Computed values

adsorbate-free monoclinic ZrO2(-111) surface, ordered monolayer of the phosphonic acid C12H11O3P (R-PO(OH)2 → RPO3H* + H*, R = biphenyl-4-yl, H* on a surface anion), 4.51 molecules per nm², 2 per cell; optB88-vdW on rev-vdW-DF2 geometries (remark: this kind of calculation missed its lab check; such changes were mostly too negative; a proton has passed between the heads, so the equation gives their average form); work function change upon coating (vacuum level shift, no band bending) -1.35 eV
α-quartz SiO2(0001) with 9.7 geminal silanols per nm², ordered monolayer of the aminosilane C15H36N2Si (O-H* + R-SiMe2(NMe2) → O-SiMe2R* + HNMe2, R = 11-aminoundecyl), 2.44 molecules per nm², 2 per cell; r²SCAN+rVV10 on rev-vdW-DF2 geometries (remark: this kind of calculation missed its lab check; such changes were mostly too negative); work function change upon coating (vacuum level shift, no band bending) -0.62 eV
bare wurtzite ZnO(10-10), ordered monolayer of the amine C8H19N (R-NH2 → RNH2*, R = octyl), 2.98 molecules per nm², 1 per cell; r²SCAN+rVV10 on rev-vdW-DF2 geometries (remark: this kind of calculation missed its lab check; such changes were mostly too negative); work function change upon coating (vacuum level shift, no band bending) -2.06 eV
clean Rh(111), ordered monolayer of the amine C12H27N (R-NH2 → RNH2*, R = dodecyl), 4.02 molecules per nm², 1 per cell; optB88-vdW on rev-vdW-DF2 geometries (remark: this kind of calculation missed its lab check; such changes were mostly too negative; noisy by about 0.05 eV); Φ_coated − Φ_uncoated -2.87 eV
clean Ni(111), ordered monolayer of the thiol C11H25NS (R-SH → RS* + ½ H2, R = 11-aminoundecyl), 4.81 molecules per nm², 1 per cell; r²SCAN+rVV10 on rev-vdW-DF2 geometries (remark: this kind of calculation missed its lab check; such changes were mostly too negative); Φ_coated − Φ_uncoated -2.31 eV
pristine RuAl(110), ordered monolayer of the alkyne C6H10 (R-C≡CH → RCC* + ½ H2, R = butyl), 3.19 molecules per nm², 2 per cell; BEEF-vdW on rev-vdW-DF2 geometries (remark: this kind of calculation missed its lab check; r2SCAN+rVV10's magnetism here may be an artefact; such changes were mostly too negative); Φ_coated − Φ_uncoated -1.05 eV
clean rutile SnO2(110), ordered monolayer of the phosphonic acid C6H6F9O3P (R-PO(OH)2 → RPO3H* + H*, R = 1H,1H,2H,2H-perfluorohexyl, H* on a surface anion), 2.33 molecules per nm², 1 per cell; rev-vdW-DF2 (remark: this kind of calculation missed its lab check; sensitive to the slab's thickness; such changes were mostly too negative; protons moved, so the layer isn't quite the equation's product); work function change upon coating (vacuum level shift, no band bending) -0.04 eV
hydroxylated alpha-Al2O3(1-102), 4.1 terminal OH nm⁻² and 4.1 bridging OH nm⁻², ordered monolayer of the aminosilane C8H21NSi (O-H* + R-SiMe2(NMe2) → O-SiMe2R* + HNMe2, R = butyl), 2.74 molecules per nm², 2 per cell; r²SCAN+rVV10 on rev-vdW-DF2 geometries (remark: this kind of calculation missed its lab check; such changes were mostly too negative); work function change upon coating (vacuum level shift, no band bending) 0.23 eV